DFT results

Pd₃AsSe(100) slab (C2/m), film 15.3 angstroms in thickness
functional: LDA
remark: doubtful: it includes the strain energy of another functional's geometry
surface energy per unit area: 0.7 J m⁻²

Ni₂SnSb(010) slab (Pbcm), film 10.2 angstroms in thickness
functional: PET-OMat-S (machine-learned potential)
surface energy per unit area: 1.0 J m⁻²

HfTi₅N₄ (P1̄), neutral v_Ti (site 2 of 3), relative to the pure elements, supercell of 30 atoms
functional: PET-OMat-S (machine-learned potential)
defect formation enthalpy ΔH_f: 2.8 eV

Ti2WSi2 (P4/mbm)
functional: PET-MAD-S 1.6 (machine-learned potential)
atomic volume: 15 Å3/atom

wolframite InNbO₄, Zn_In, on 1 of 4 sublattice sites
functional: r2SCAN
computed largest gap near E_F: 3.716 eV
computed HOMO-LUMO gap: 0.000 eV

Ti₂GaC MAX phase (P6₃/mmc), Cu_Ga, with 25% copper
functional: PBEsol
electronic DOS in a window of about ±0.4 eV centered on the Fermi energy: 0.508 states/eV per atom

Zn₂Sn₂PAs₃ (C2), Ge_P, on 1 of 4 sublattice sites
functional: PBEsol
ΔE_sub: 0.9 eV

Co₂AgCu (R3m)
functional: PBEsol
bulk modulus: 175 GPa

layered LiRhO2 (R-3m), Na substituting for Li, 1 in 13
functional: PET-OMat-S (machine-learned potential)
ΔE_sub: 0.6 eV

Pt₉CuSn₂ (P4/mmm), neutral v_Sn, relative to the pure elements, supercell of 24 atoms
functional: PBEsol
defect formation enthalpy ΔH_f: 2.9 eV

Y₆P₅As(010) slab (C2/m), film 6.0 angstroms in thickness
functional: GAM
electronic DOS in a window of about ±0.2 eV centered on the Fermi energy: 0.405 states/eV per atom

K2Mg2CuAgSe4 (P-1)
functional: r2SCAN
formation energy: -1.1 eV/atom

CoCu₃Al₅(100) slab (I4̄m2), film 4.0 angstroms in thickness
functional: HSE06
electronic DOS in a window of about ±0.2 eV centered on the Fermi energy: 0.358 states/eV per atom
degree of spin polarisation around E_F: -15.52 %
largest single-site spin moment (m_max): 1.298 μ_B

ZrTi₆Ge₄ (C2/m), Al_Ge (10-fold site), on 1 of 12 sublattice sites
functional: r2SCAN
electronic DOS in a window of about ±0.4 eV centered on the Fermi energy: 0.917 states/eV per atom

Mn5Fe2Ni3 (P4/mmm), (110) surface, 8.1 Å film
functional: r2SCAN
surface energy per unit area: 2.0 J m⁻²

Ge4SSe3 (P21), Sb substituting for Se (site 1 of 3), 1 in 12
functional: GAM
remark: doubtful: it includes the strain energy of another functional's geometry
ΔE_sub: 1.6 eV

A15 V₃Ir
functional: optB86b-vdW
electronic DOS in a window of about ±0.4 eV centered on the Fermi energy: 0.856 states/eV per atom

AuGaBrI₃ (P1)
functional: PET-OMat-S+D3(BJ) (machine-learned potential)
shear modulus (VRH average): 5.92 GPa
VRH-averaged elastic modulus E: 15.27 GPa
ν (Hill average): 0.290

ScInSi2O7 (C2)
functional: PBEsol
average high-frequency dielectric constant: 3.546
mean long-wavelength refractive index: 1.883

Hf₅NbRu₄ (P4/mmm)
functional: optB88-vdW
electronic DOS in a window of about ±0.2 eV centered on the Fermi energy: 0.470 states/eV per atom

ZnPSeS₂, isolated sheet
functional: LDA
VBM depth below vacuum: 6.0 eV

Sr₂YAsO₆ (R3̄), neutral Liᵢ, supercell of 30 atoms
functional: HSE06
computed largest gap near E_F: 3.394 eV
computed HOMO-LUMO gap: 1.008 eV
total spin moment m_s of the cell: 1 μ_B
largest single-site spin moment (m_max): 0.236 μ_B

Ba₃CrN₃(0001) slab (P6₃/m), film 5.4 angstroms in thickness
functional: WC
computed electronic band gap: 0.6 eV

Sc₄IrAl₃ (Pmmm), neutral v_Sc (next to 6 Al, 2 Ir and 6 Sc), relative to the pure elements, supercell of 32 atoms
functional: r²SCAN+SOC
defect formation enthalpy ΔH_f: 1.9 eV

AgGeSiP₃ (Cm), Fe_Ge, with 25% iron
functional: PBEsol
remark: doubtful
total spin moment m_s of the cell: 0.534 μ_B
largest single-site spin moment (m_max): 0.389 μ_B

SbAsS₃ (Pnma), Br_S (2-fold site), on 1 of 24 sublattice sites
functional: r²SCAN+D3(BJ)
average distance from the dopant site to its 2 nearest neighbors: 2.921 Å
change in cell volume per atom: 3.949 %

RbTlIn₂I₄ (P2/m)
functional: PET-MAD-S 1.6 (machine-learned potential)
shear modulus (VRH average): 5.25 GPa
VRH-averaged elastic modulus E: 13.97 GPa
ν (Hill average): 0.332
polycrystalline longitudinal sound velocity: 2.084 km/s
speed of sound (shear waves, polycrystal): 1.045 km/s
Debye temperature Θ_D from the average sound velocity: 98.57 K

TiPtPdAu (I4̄m2)
functional: EAM (force field)
atomic volume: 16 Å3/atom

La₃Li₃Bi₃Sb (Cc)
functional: PBEsol
mean Bi–neighbor distance (3 nearest neighbors): 2.790 Å
mean Sb–neighbor distance (3 nearest neighbors): 2.765 Å

chalcopyrite AgGaTe₂
functional: HSE06
computed largest gap near E_F: 1.188 eV
computed HOMO-LUMO gap: 1.188 eV
lab value: band gap 1.32 eV (chalcopyrite, 300 K)

Cd₂OS (Cm)
functional: HSE06
lattice parameter a: 12.85 Å
unit-cell edge length b: 3.880 Å
c-axis length: 6.634 Å

Ir, Y_Ir, on 1 of 27 sublattice sites
functional: PBEsol
electronic DOS in a window of about ±0.4 eV centered on the Fermi energy: 0.926 states/eV per atom